Relaxed structures from a DFT study of these cases:
- C on Ga's site with added H near the interface of SiO2 on the polar faces of GaN
- C on Ga's site near the interface of SiO2 on the polar faces of GaN

They can include metastable forms and reference structures, such as a clean host or a free molecule. Learned potentials proposed many of the starting structures, and made any amorphous part.

A periodic cell (CGa78H6N75O73Si33, charge +3), relaxed in r2SCAN:
266
Lattice="11.4786 0 0 -0.4415 11.4701 0 0.483 -0.349 25.1699" pbc="T T T"
N 2.298 8.851 0.437
N 8.453 7.205 0.508
N 4.584 11.121 0.609
N 9.373 4.189 0.709
N 6.243 4.89 0.749
N 3.22 5.736 0.723
N 0.115 6.484 0.714
N 5.403 8.016 0.685
N 10.704 9.566 0.828
N 7.711 10.366 0.85
N 1.887 0.465 0.853
N 10.308 1.194 0.907
N 7.186 1.934 0.907
N 1.006 3.473 0.859
N 4.102 2.721 0.974
Ga 10.246 7.738 1.24
Ga 4.064 9.352 1.209
Ga 8.01 5.441 1.269
Ga 1.872 7.067 1.261
Ga 7.197 8.555 1.306
Ga 1.023 10.092 1.314
Ga 6.748 0.12 1.388
Ga 3.711 0.881 1.361
Ga 8.972 2.436 1.435
Ga 2.756 4 1.444
Ga 11.116 4.744 1.356
Ga 4.992 6.213 1.372
Ga 0.557 1.706 1.496
Ga 5.872 3.197 1.53
Ga 9.45 10.895 1.484
N 10.249 7.772 3.24
N 4.087 9.313 3.224
N 11.137 4.717 3.323
N 8.044 5.491 3.268
N 4.98 6.258 3.319
N 1.894 7.04 3.262
N 7.194 8.539 3.268
N 1.024 10.062 3.289
N 6.738 0.122 3.357
N 3.68 0.88 3.352
N 0.581 1.673 3.425
N 8.942 2.433 3.397
N 2.765 3.975 3.386
N 9.421 10.845 3.415
N 5.86 3.199 3.454
Ga 0.111 6.514 3.896
Ga 8.506 7.257 3.922
Ga 5.423 8.051 3.892
Ga 2.35 8.807 3.934
Ga 10.741 9.534 3.94
Ga 1.908 0.369 3.967
Ga 10.286 1.168 4.022
Ga 7.181 1.9 4.014
Ga 4.08 2.668 4.011
Ga 0.993 3.469 3.995
Ga 9.365 4.235 3.962
Ga 6.302 5.003 3.997
Ga 3.215 5.767 3.955
Ga 7.637 10.32 3.953
Ga 4.54 11.06 3.976
N 1.898 0.363 5.929
N 0.995 3.454 5.935
N 9.351 4.239 5.921
N 3.238 5.758 5.926
N 0.114 6.503 5.878
N 8.513 7.263 5.886
N 5.462 8.052 5.869
N 2.367 8.802 5.923
N 10.754 9.544 5.903
N 7.647 10.338 5.907
N 10.286 1.163 5.976
N 7.154 1.916 5.961
N 4.074 2.664 5.973
N 6.271 5.025 5.975
N 4.545 11.032 5.977
Ga 8.928 2.444 6.537
Ga 2.751 3.973 6.549
Ga 11.132 4.712 6.526
Ga 1.881 7.014 6.496
Ga 10.265 7.783 6.533
Ga 9.422 10.817 6.539
Ga 6.761 0.12 6.566
Ga 3.655 0.856 6.569
Ga 0.598 1.66 6.565
Ga 5.843 3.223 6.567
Ga 8.044 5.513 6.592
Ga 4.976 6.336 6.573
Ga 7.216 8.56 6.552
Ga 4.141 9.234 6.583
Ga 1.019 10.066 6.572
N 1.876 6.987 8.43
N 6.768 0.123 8.535
N 3.679 0.799 8.531
N 0.627 1.638 8.528
N 8.903 2.44 8.469
N 5.817 3.284 8.522
N 2.725 3.967 8.499
N 11.115 4.672 8.478
N 10.257 7.778 8.495
N 7.367 8.614 8.45
N 9.465 10.815 8.498
N 8.001 5.515 8.567
N 4.934 6.565 8.636
N 1.036 10.056 8.56
N 4.244 8.964 8.658
Ga 10.273 1.177 9.017
Ga 0.108 6.467 9.001
Ga 7.146 1.961 9.139
Ga 4.055 2.672 9.076
Ga 9.34 4.204 9.137
Ga 0.959 3.426 9.196
Ga 3.111 5.718 9.196
Ga 8.477 7.285 9.194
Ga 2.246 8.703 9.175
Ga 10.74 9.521 9.213
Ga 7.691 10.334 9.159
Ga 4.605 11.053 9.165
Ga 1.918 0.363 9.256
Ga 6.248 5.047 9.273
C 4.869 7.818 9.308
N 5.132 7.878 10.633
N 10.235 1.191 10.89
N 0.215 6.481 10.862
N 3.975 2.706 10.954
N 7.111 1.939 11.084
N 9.327 4.197 11.076
N 3.154 5.691 11.101
N 2.307 8.756 11.112
N 7.757 10.379 11.121
N 4.548 11.099 11.134
N 0.876 3.403 11.222
N 8.504 7.249 11.179
N 1.929 0.38 11.301
N 6.195 4.936 11.252
N 10.771 9.463 11.264
Ga 4.068 9.312 11.36
Ga 11.079 4.812 11.624
Ga 6.807 0.155 11.736
Ga 0.432 1.555 11.74
Ga 8.911 2.403 11.678
Ga 5.701 3.085 11.745
Ga 10.376 7.559 11.697
Ga 9.573 10.937 11.686
Ga 3.746 1.01 11.793
Ga 2.688 3.922 11.8
Ga 7.993 5.428 11.793
Ga 1.86 6.953 11.814
Ga 4.855 6.199 11.855
Ga 7.589 8.692 11.971
Ga 1.066 10.027 11.96
O 10.604 6.056 13.044
O 10.99 0.342 13.182
O 4.881 2.014 13.213
H 2.751 3.861 13.322
H 1.655 6.898 13.325
O 8.926 1.951 13.428
O 6.668 -0.156 13.467
O 8.157 5.336 13.569
O 4.792 6.626 13.619
O 7.348 8.914 13.716
O 1.455 9.787 13.687
Si 9.841 0.924 14.267
Si 9.586 5.591 14.256
Si 7.075 10.371 14.448
O 8.539 11.082 14.722
Si 4.966 2.419 14.829
O 6.05 3.65 14.848
O 10.133 4.237 14.907
O 3.094 8.077 14.926
Si 3.96 6.721 15.038
Si 2.378 9.525 14.973
O 3.571 10.64 14.954
O 2.931 5.45 15.149
O 3.506 2.886 15.336
O 9.638 6.846 15.269
O 10.606 1.692 15.455
O 0.99 3.551 15.61
O 5.456 1.199 15.75
O 6.11 10.243 15.739
Si 10.91 3.229 15.91
Si 2.51 4.051 15.872
O 7.412 5.835 16.022
Si 4.739 11.084 16.001
Si 6.791 4.315 16.151
O 1.543 9.639 16.329
O 4.84 6.791 16.429
Si 8.54 6.961 16.448
O 8.201 8.54 16.646
O 7.907 3.28 16.675
O 10.504 9.898 16.852
O 5.624 4.462 17.27
O 10.36 3.391 17.436
O 2.597 4.249 17.443
Si 0.488 9.623 17.529
Si 9.03 9.668 17.496
O 4.226 10.805 17.501
O 8.106 10.986 17.669
Si 5.292 5.971 17.795
O 9.148 6.497 17.869
Si 8.831 3.218 18.023
O 0.528 8.183 18.29
O 6.62 6.465 18.629
O 0.894 10.81 18.569
O 8.606 1.835 18.805
O 4.068 5.904 18.841
Si 2.762 4.936 18.88
Si 4.887 -0.154 19.026
Si 8.019 0.342 18.98
Si 8.143 5.99 19.044
O 9.395 9.225 19.017
O 6.425 0.317 19.128
O 8.349 4.381 19.052
O 1.477 5.845 19.239
O 3.984 1.173 19.269
Si 0.984 7.341 19.601
O 2.961 3.692 19.875
O 4.053 10.085 20.034
Si 1.186 -0.092 20.085
O 1.615 1.464 20.246
Si 3.106 2.134 20.239
O 2.239 8.12 20.262
O 8.151 11.109 20.331
Si 9.429 10.128 20.374
O 8.587 6.629 20.453
O 10.703 11.109 20.544
O 11.219 7.176 20.649
Si 2.871 9.436 20.949
O 1.725 10.57 21.089
Si 9.753 7.386 21.286
O 9.436 8.966 21.488
O 3.9 2.202 21.655
O 5.423 0.097 22.316
O 3.251 8.985 22.484
Si 4.785 1.5 22.774
O 9.664 6.766 22.817
O 5.705 8.964 23.412
O 4.927 4.472 23.498
O 11.07 4.571 23.548
O 1.142 7.627 23.492
O 9.748 2.217 23.64
O 5.988 2.287 23.553
O 8.379 4.435 23.632
O 2.323 5.008 23.575
O 1.116 1.198 23.746
O 6.965 6.546 23.655
O 7.773 -0.24 23.816
O 4.278 6.892 23.786
O 8.28 8.628 23.848
Si 2.28 8.706 23.77
O 9.903 10.643 23.834
Ga 5.588 10.703 23.788
O 3.703 0.977 23.925
Ga 0.761 5.888 23.906
Si 8.527 7.042 23.928
O 1.59 10.184 23.897
Si 9.794 3.76 24.048
Ga 6.627 4.068 23.962
Ga 10.847 0.888 24.087
Si 3.765 5.373 24.095
Si 5.732 7.555 24.078
Si 8.433 10.167 24.241
Si 2.294 0.264 24.255
H 1.502 3.073 25.004
H 11.135 9.343 24.98
H 7.656 1.551 25.05
H 4.665 2.393 25.128

A periodic cell (CGa78H6N75O73Si33, charge +3), relaxed in r2SCAN:
266
Lattice="11.4786 0 0 -0.4415 11.4701 0 0.483 -0.349 25.1699" pbc="T T T"
N 2.276 8.883 0.44
N 8.432 7.236 0.522
N 4.567 11.153 0.617
N 9.354 4.218 0.721
N 3.2 5.773 0.735
N 0.093 6.518 0.727
N 5.383 8.046 0.698
N 6.225 4.923 0.759
N 10.679 9.595 0.842
N 1.864 0.498 0.85
N 10.285 1.216 0.919
N 7.167 1.957 0.912
N 0.986 3.505 0.863
N 7.69 10.384 0.857
N 4.08 2.76 0.969
Ga 4.041 9.384 1.215
Ga 7.992 5.472 1.28
Ga 1.852 7.102 1.271
Ga 10.222 7.767 1.256
Ga 7.172 8.579 1.33
Ga 0.999 10.125 1.315
Ga 6.733 0.142 1.4
Ga 3.689 0.919 1.354
Ga 8.951 2.465 1.439
Ga 2.735 4.037 1.448
Ga 11.098 4.776 1.364
Ga 4.972 6.245 1.384
Ga 0.535 1.738 1.497
Ga 5.852 3.225 1.526
Ga 9.421 10.919 1.504
N 4.059 9.355 3.224
N 3.654 0.927 3.34
N 11.128 4.751 3.333
N 8.037 5.521 3.283
N 4.968 6.292 3.336
N 1.879 7.077 3.273
N 10.219 7.798 3.26
N 7.158 8.557 3.297
N 0.992 10.1 3.286
N 6.728 0.143 3.37
N 0.555 1.711 3.428
N 8.931 2.461 3.4
N 5.849 3.228 3.449
N 2.748 4.019 3.39
N 9.381 10.867 3.437
Ga 0.096 6.55 3.902
Ga 5.374 8.096 3.921
Ga 2.323 8.854 3.941
Ga 10.713 9.564 3.943
Ga 1.885 0.408 3.958
Ga 10.265 1.19 4.03
Ga 7.169 1.928 4.01
Ga 4.064 2.713 4.002
Ga 0.981 3.504 4.002
Ga 9.359 4.262 3.965
Ga 6.294 5.03 3.996
Ga 3.205 5.809 3.966
Ga 8.477 7.287 3.951
Ga 7.604 10.325 3.989
Ga 4.512 11.108 3.971
N 1.868 0.407 5.913
N 1.001 3.485 5.947
N 9.368 4.248 5.925
N 3.253 5.805 5.95
N 0.107 6.535 5.888
N 8.466 7.288 5.944
N 5.365 8.108 5.91
N 2.321 8.861 5.912
N 10.711 9.564 5.901
N 4.513 11.119 5.94
N 10.266 1.16 5.985
N 7.159 1.937 5.952
N 4.067 2.731 5.955
N 6.287 5.041 5.97
N 7.593 10.293 5.976
Ga 3.617 0.934 6.54
Ga 8.928 2.455 6.543
Ga 11.141 4.744 6.533
Ga 1.885 7.067 6.485
Ga 10.246 7.805 6.534
Ga 6.731 0.146 6.552
Ga 0.574 1.691 6.571
Ga 5.843 3.238 6.555
Ga 2.753 4.029 6.568
Ga 8.058 5.502 6.603
Ga 5.012 6.356 6.584
Ga 7.107 8.515 6.586
Ga 0.969 10.115 6.559
Ga 9.378 10.814 6.554
Ga 4.064 9.361 6.66
N 1.927 7.053 8.421
N 6.756 0.139 8.502
N 3.593 0.993 8.483
N 0.589 1.683 8.531
N 8.925 2.431 8.471
N 5.846 3.255 8.51
N 2.766 4.095 8.522
N 11.16 4.706 8.488
N 10.237 7.786 8.499
N 0.912 10.136 8.532
N 9.345 10.751 8.507
N 8.074 5.458 8.572
N 3.979 9.459 8.614
N 5.21 6.564 8.695
N 6.914 8.322 8.683
Ga 10.254 1.135 9.025
Ga 0.16 6.508 9.005
Ga 7.176 1.939 9.142
Ga 4.052 2.768 9.083
Ga 2.22 8.84 9.063
Ga 4.51 11.247 9.059
Ga 1.893 0.41 9.232
Ga 1.002 3.464 9.203
Ga 9.416 4.167 9.154
Ga 3.236 5.865 9.205
Ga 10.695 9.537 9.235
Ga 7.587 10.322 9.206
Ga 6.361 4.927 9.3
Ga 8.569 7.181 9.251
C 5.879 7.629 9.327
N 5.651 7.867 10.715
Ga 4.216 9.246 10.795
N 10.26 1.139 10.896
N 0.265 6.482 10.873
N 4.02 2.709 10.962
N 2.402 8.742 11.012
N 4.586 11.109 11.029
N 7.154 1.917 11.079
N 9.399 4.158 11.088
N 3.257 5.724 11.11
N 7.762 10.331 11.114
N 0.936 3.393 11.234
N 8.566 7.21 11.191
N 1.961 0.37 11.275
N 6.269 4.888 11.269
N 10.821 9.446 11.262
Ga 11.142 4.805 11.638
Ga 6.8 0.117 11.703
Ga 3.791 0.965 11.749
Ga 0.457 1.519 11.743
Ga 8.948 2.363 11.688
Ga 1.938 7.003 11.743
Ga 10.404 7.563 11.721
Ga 9.575 10.874 11.707
Ga 5.749 3.045 11.77
Ga 2.751 3.935 11.786
Ga 8.068 5.391 11.808
Ga 7.341 8.579 11.813
Ga 4.962 6.186 11.89
Ga 1.167 9.998 11.905
O 10.672 6.034 13.064
O 11.014 0.313 13.184
O 4.906 1.983 13.207
H 2.825 3.926 13.317
H 1.751 6.913 13.275
O 6.68 -0.143 13.445
O 8.952 1.923 13.438
O 8.223 5.274 13.581
O 7.28 8.87 13.595
O 1.463 9.712 13.648
O 4.869 6.492 13.671
Si 9.846 0.864 14.262
Si 9.649 5.544 14.267
Si 7.063 10.303 14.366
O 8.545 10.998 14.655
Si 4.996 2.366 14.822
O 6.078 3.599 14.852
O 10.2 4.188 14.908
O 3.123 8.01 14.875
Si 2.391 9.459 14.933
Si 3.979 6.652 15.035
O 3.561 10.591 14.957
O 2.912 5.399 15.125
O 3.538 2.844 15.33
O 9.673 6.788 15.29
O 10.586 1.619 15.479
O 1.02 3.437 15.621
O 5.469 1.14 15.743
O 6.116 10.177 15.681
Si 10.929 3.152 15.917
Si 2.522 3.989 15.859
O 7.408 5.807 16.017
Si 4.756 11.02 15.977
Si 6.81 4.279 16.149
O 1.533 9.526 16.284
O 4.819 6.73 16.448
Si 8.549 6.918 16.442
O 8.205 8.496 16.619
O 7.94 3.261 16.673
O 10.506 9.856 16.844
O 5.644 4.413 17.275
O 10.387 3.342 17.444
O 2.616 4.248 17.421
Si 0.496 9.57 17.5
Si 9.023 9.627 17.471
O 4.259 10.741 17.487
O 8.105 10.949 17.648
Si 5.303 5.916 17.809
O 9.149 6.462 17.869
Si 8.854 3.182 18.025
O 0.526 8.152 18.304
O 0.93 10.774 18.512
O 6.628 6.416 18.642
O 8.615 1.796 18.796
Si 2.763 4.907 18.873
O 4.083 5.856 18.861
Si 4.897 -0.198 19.008
Si 8.022 0.305 18.962
O 9.368 9.169 18.994
O 6.43 0.287 19.119
O 8.376 4.343 19.061
Si 8.157 5.951 19.051
O 3.988 1.129 19.244
O 1.48 5.813 19.234
Si 0.989 7.307 19.61
O 2.948 3.644 19.842
Si 1.192 -0.134 20.029
O 4.057 10.052 20.03
O 1.616 1.421 20.208
Si 3.106 2.089 20.209
O 2.253 8.075 20.268
Si 9.426 10.087 20.339
O 8.149 11.068 20.313
O 8.6 6.593 20.46
O 10.702 11.071 20.464
O 11.23 7.136 20.665
Si 2.87 9.407 20.94
O 1.709 10.527 21.051
Si 9.76 7.361 21.292
O 9.454 8.944 21.472
O 3.891 2.185 21.628
O 5.404 0.105 22.327
O 3.235 8.988 22.487
Si 4.772 1.514 22.77
O 9.653 6.771 22.835
O 5.695 8.99 23.425
O 5.975 2.31 23.542
O 4.898 4.486 23.519
O 1.11 7.662 23.504
O 8.359 4.457 23.641
O 11.057 4.59 23.564
O 2.301 5.047 23.585
O 1.092 1.23 23.749
O 9.725 2.242 23.659
O 6.951 6.573 23.668
O 7.761 -0.214 23.825
O 4.267 6.917 23.795
Si 2.257 8.734 23.772
O 8.277 8.655 23.841
Ga 5.576 10.728 23.802
O 9.889 10.667 23.844
O 3.681 1.016 23.923
Ga 0.736 5.921 23.917
Si 8.514 7.069 23.938
O 1.58 10.219 23.887
Ga 6.604 4.093 23.966
Ga 10.827 0.912 24.094
Si 9.774 3.788 24.059
Si 3.745 5.404 24.107
Si 5.717 7.582 24.091
Si 8.418 10.189 24.248
Si 2.275 0.298 24.253
H 1.479 3.11 25.007
H 11.101 9.371 24.995
H 7.638 1.568 25.056
H 4.637 2.44 25.123

A periodic cell (CGa78H6N75O73Si33, charge +3), relaxed in r2SCAN:
266
Lattice="11.4786 0 0 -0.4415 11.4701 0 0.483 -0.349 25.1699" pbc="T T T"
N 2.285 8.857 0.412
N 8.448 7.209 0.505
N 4.583 11.126 0.585
N 9.371 4.188 0.692
N 6.239 4.893 0.734
N 3.211 5.741 0.7
N 0.102 6.486 0.692
N 5.398 8.02 0.669
N 1.873 0.468 0.834
N 0.995 3.476 0.839
N 10.693 9.568 0.817
N 7.711 10.365 0.839
N 10.304 1.196 0.895
N 7.186 1.938 0.884
N 4.092 2.731 0.942
Ga 8.009 5.438 1.242
Ga 1.86 7.072 1.227
Ga 10.243 7.741 1.227
Ga 4.049 9.36 1.171
Ga 3.7 0.891 1.32
Ga 11.111 4.749 1.341
Ga 4.983 6.212 1.343
Ga 7.191 8.559 1.29
Ga 1.01 10.098 1.293
Ga 6.748 0.125 1.358
Ga 8.97 2.438 1.42
Ga 2.744 4.003 1.413
Ga 0.551 1.711 1.484
Ga 5.864 3.192 1.496
Ga 9.446 10.9 1.475
N 8.051 5.496 3.245
N 1.876 7.056 3.227
N 10.238 7.783 3.233
N 4.058 9.341 3.18
N 6.734 0.136 3.329
N 3.657 0.908 3.312
N 11.134 4.731 3.313
N 4.968 6.261 3.303
N 7.177 8.546 3.267
N 0.998 10.083 3.265
N 0.567 1.687 3.414
N 8.938 2.442 3.385
N 5.851 3.197 3.421
N 2.749 3.984 3.356
N 9.404 10.855 3.411
Ga 5.377 8.08 3.824
Ga 1.896 0.385 3.949
Ga 9.369 4.24 3.949
Ga 6.312 4.994 3.933
Ga 3.181 5.777 3.898
Ga 0.102 6.528 3.884
Ga 8.501 7.258 3.89
Ga 2.321 8.827 3.896
Ga 10.727 9.547 3.929
Ga 7.622 10.339 3.923
Ga 4.522 11.099 3.924
Ga 10.276 1.177 4.013
Ga 7.177 1.911 3.993
Ga 4.066 2.687 3.983
Ga 0.984 3.479 3.984
N 5.376 8.087 5.822
N 1.878 0.387 5.912
N 7.156 1.928 5.944
N 4.064 2.71 5.946
N 0.989 3.468 5.928
N 9.36 4.244 5.914
N 6.296 5.013 5.919
N 3.201 5.774 5.885
N 0.104 6.526 5.875
N 8.485 7.269 5.892
N 2.313 8.836 5.862
N 10.721 9.558 5.896
N 7.609 10.333 5.923
N 4.524 11.117 5.89
N 10.269 1.159 5.973
Ga 4.963 6.298 6.332
Ga 7.151 8.548 6.345
Ga 6.719 0.143 6.548
Ga 8.926 2.449 6.533
Ga 5.838 3.222 6.544
Ga 2.738 3.997 6.549
Ga 11.139 4.733 6.525
Ga 1.877 7.06 6.483
Ga 10.254 7.798 6.523
Ga 9.398 10.819 6.537
Ga 3.629 0.906 6.55
Ga 0.581 1.675 6.558
Ga 8.053 5.496 6.584
Ga 4.06 9.352 6.551
Ga 0.99 10.091 6.569
N 1.921 7.062 8.42
N 6.734 0.136 8.514
N 3.623 0.939 8.504
N 0.595 1.67 8.522
N 8.91 2.433 8.468
N 5.832 3.26 8.506
N 2.74 4.054 8.502
N 11.148 4.712 8.477
N 5.216 6.542 8.546
N 10.223 7.797 8.492
N 6.926 8.312 8.537
N 3.986 9.442 8.456
N 9.377 10.766 8.497
N 8.053 5.47 8.567
C 5.969 7.524 8.632
N 0.962 10.1 8.551
Ga 10.264 1.157 9.026
Ga 0.146 6.519 9.011
Ga 7.154 1.948 9.148
Ga 4.043 2.74 9.094
Ga 2.329 8.823 9.144
Ga 4.508 11.13 9.14
Ga 1.898 0.395 9.238
Ga 0.974 3.452 9.207
Ga 9.409 4.172 9.151
Ga 10.723 9.535 9.247
Ga 7.643 10.47 9.247
Ga 6.378 4.891 9.348
Ga 3.083 5.795 9.252
Ga 8.603 7.159 9.293
N 10.227 1.158 10.899
N 0.235 6.517 10.873
N 3.989 2.754 10.971
N 7.123 1.942 11.089
N 9.367 4.193 11.084
N 3.258 5.769 11.117
N 2.38 8.792 11.074
N 7.725 10.338 11.133
N 4.53 11.138 11.106
N 0.907 3.422 11.226
N 8.518 7.258 11.207
N 1.926 0.4 11.288
N 6.227 4.937 11.292
N 10.789 9.472 11.273
Ga 4.157 9.303 11.481
Ga 11.116 4.84 11.637
N 5.489 8.046 11.603
Ga 6.77 0.148 11.735
Ga 0.426 1.553 11.738
Ga 8.924 2.398 11.69
Ga 10.372 7.586 11.74
Ga 9.542 10.892 11.729
Ga 3.745 1.029 11.76
Ga 5.717 3.089 11.786
Ga 2.725 3.986 11.824
Ga 8.036 5.431 11.827
Ga 1.907 7.022 11.8
Ga 1.115 10.027 11.928
Ga 4.93 6.267 12.041
Ga 7.27 8.603 11.974
O 10.628 6.065 13.066
O 10.964 0.335 13.201
O 4.9 2.026 13.225
H 2.758 3.989 13.346
H 1.707 6.9 13.307
O 8.949 1.997 13.447
O 6.25 11.274 13.463
O 8.2 5.306 13.599
O 7.578 8.975 13.733
O 1.499 9.741 13.659
O 4.799 6.256 13.869
Si 9.842 0.953 14.294
Si 9.624 5.588 14.288
Si 7.128 10.366 14.462
Si 4.985 2.419 14.841
O 8.523 11.162 14.814
O 6.088 3.627 14.883
O 3.184 8.055 14.903
O 10.19 4.25 14.956
Si 2.407 9.48 14.957
O 3.573 10.622 14.963
Si 3.931 6.654 15.193
O 3.532 2.916 15.338
O 9.647 6.835 15.307
O 2.81 5.478 15.373
O 10.616 1.697 15.486
O 5.455 1.181 15.749
O 1.009 3.493 15.717
O 6.119 10.22 15.729
Si 10.919 3.219 15.969
Si 2.513 4.003 15.981
O 7.389 5.844 16.043
Si 4.752 11.063 15.997
Si 6.798 4.316 16.184
O 1.542 9.552 16.301
Si 8.533 6.948 16.471
O 4.79 6.794 16.587
O 7.925 3.298 16.72
O 8.191 8.523 16.671
O 10.501 9.87 16.858
O 5.629 4.446 17.305
O 10.366 3.373 17.493
Si 0.493 9.585 17.51
Si 9.026 9.65 17.506
O 4.237 10.799 17.502
O 2.668 4.086 17.56
O 8.107 10.969 17.694
Si 5.289 5.928 17.897
O 9.133 6.47 17.892
Si 8.837 3.204 18.072
O 0.527 8.159 18.297
O 0.914 10.783 18.534
O 6.622 6.425 18.712
O 8.602 1.815 18.839
Si 4.882 -0.155 19.026
Si 8.014 0.321 19.003
Si 2.759 4.873 18.953
O 4.083 5.813 18.958
O 9.383 9.189 19.025
O 6.42 0.309 19.145
O 8.367 4.358 19.116
Si 8.155 5.966 19.089
O 1.472 5.813 19.206
O 3.98 1.176 19.271
Si 0.999 7.309 19.595
O 2.894 3.673 20.006
O 4.04 10.082 20.031
Si 1.179 -0.134 20.054
O 1.61 1.415 20.25
O 2.273 8.069 20.245
Si 3.089 2.101 20.268
Si 9.424 10.102 20.371
O 8.136 11.071 20.352
O 8.615 6.616 20.487
O 10.688 11.1 20.495
O 11.251 7.148 20.663
Si 2.867 9.404 20.934
O 1.687 10.502 21.064
Si 9.789 7.374 21.303
O 9.477 8.954 21.498
O 3.894 2.157 21.674
O 5.446 0.083 22.299
O 3.244 8.979 22.477
Si 4.803 1.474 22.778
O 9.695 6.763 22.84
O 5.716 8.956 23.386
O 4.921 4.461 23.485
O 11.075 4.551 23.528
O 1.125 7.628 23.476
O 9.741 2.208 23.628
O 5.996 2.273 23.555
O 8.377 4.427 23.619
O 2.318 5.018 23.552
O 6.975 6.544 23.644
O 1.121 1.208 23.726
O 7.781 -0.242 23.808
O 4.285 6.888 23.767
O 8.286 8.629 23.837
Si 2.261 8.708 23.753
O 9.911 10.643 23.826
Ga 5.599 10.69 23.771
O 3.719 0.937 23.923
Ga 6.622 4.06 23.942
Ga 0.747 5.886 23.882
Si 8.534 7.044 23.925
O 1.567 10.184 23.877
Si 9.793 3.753 24.03
Ga 10.853 0.889 24.073
Si 3.762 5.374 24.07
Si 5.736 7.551 24.058
Si 2.288 0.26 24.237
Si 8.441 10.166 24.23
H 7.662 1.556 25.027
H 1.482 3.072 24.984
H 11.12 9.345 24.969
H 4.66 2.414 25.097
